Computed values

Crystal	Symmetry	Functional	Result
Sr8Ca	I4/mmm, #139	r²SCAN	mean Bader basin volume (Sr) 52.4 Å³; mean Bader basin volume (Ca) 78.9 Å³
CeZn2Ga2	I4/mmm	r²SCAN	mean Bader basin volume (Ce) 22.1 Å³; mean Bader basin volume (Zn) 17.3 Å³; mean Bader basin volume (Ga) 19.2 Å³
Cu3PS4	P-43m, #215	r²SCAN	mean Bader basin volume (Cu) 13.3 Å³; mean Bader basin volume (P) 11.9 Å³; mean Bader basin volume (S) 21.4 Å³
CaYAuSe3	Pnma, #62	r²SCAN	mean Bader basin volume (Ca) 14.4 Å³; mean Bader basin volume (Y) 14.8 Å³; mean Bader basin volume (Au) 22.3 Å³; mean Bader basin volume (Se) 32.2 Å³
PtAg2Au4	C2/m, #12	r²SCAN	mean Bader basin volume (Pt) 17.9 Å³; mean Bader basin volume (Ag) 16.1 Å³; mean Bader basin volume (Au) 18.3 Å³
Cs2Th(SH)2S2	P-1, #2	r2SCAN+rVV10	mean Bader basin volume (Cs) 38.1 Å³; mean Bader basin volume (Th) 21.0 Å³; mean Bader basin volume (H) 7.2 Å³; mean Bader basin volume (S) 34.9 Å³
Rb5Ti2F12	P1, #1	r2SCAN+U	mean Bader basin volume (Rb) 25.9 Å³; mean Bader basin volume (Ti) 7.2 Å³; mean Bader basin volume (F) 16.4 Å³
BaSrAuGeSi2	Fmmm, #69	r²SCAN	mean Bader basin volume (Ba) 26.5 Å³; mean Bader basin volume (Sr) 20.6 Å³; mean Bader basin volume (Au) 30.8 Å³; mean Bader basin volume (Ge) 27.3 Å³; mean Bader basin volume (Si) 23.9 Å³
BaRh2B2	Fddd, #70	r²SCAN	mean Bader basin volume (Ba) 22.7 Å³; mean Bader basin volume (Rh) 18.1 Å³; mean Bader basin volume (B) 10.5 Å³
Rb2B10O14(OH)4·H2O	P-1, #2	r²SCAN	mean Bader basin volume (Rb) 27.4 Å³; mean Bader basin volume (H) 1.8 Å³; mean Bader basin volume (B) 1.4 Å³; mean Bader basin volume (O) 16.6 Å³
CuI2Cl	P2_1/m, #11	r2SCAN+rVV10	mean Bader basin volume (Cu) 14.9 Å³; mean Bader basin volume (I) 37.6 Å³; mean Bader basin volume (Cl) 27.3 Å³
Ni2PtAl	P4/mmm, #123	r²SCAN	mean Bader basin volume (Ni) 11.8 Å³; mean Bader basin volume (Pt) 20.5 Å³; mean Bader basin volume (Al) 5.1 Å³
Sr2CrZrO6	I4/m	r2SCAN+U	mean Bader basin volume (Sr) 15.8 Å³; mean Bader basin volume (Cr) 6.7 Å³; mean Bader basin volume (Zr) 9.7 Å³; mean Bader basin volume (O) 12.8 Å³
VW2	I4/mmm, #139	r²SCAN	mean Bader basin volume (V) 10.2 Å³; mean Bader basin volume (W) 17.3 Å³
TlCd2InBr6	C2/c, #15	r2SCAN+rVV10	mean Bader basin volume (Tl) 31.8 Å³; mean Bader basin volume (Cd) 19.4 Å³; mean Bader basin volume (In) 28.5 Å³; mean Bader basin volume (Br) 36.5 Å³
AuZrF6	P-1	r2SCAN+rVV10	mean Bader basin volume (Au) 19.0 Å³; mean Bader basin volume (Zr) 9.9 Å³; mean Bader basin volume (F) 14.9 Å³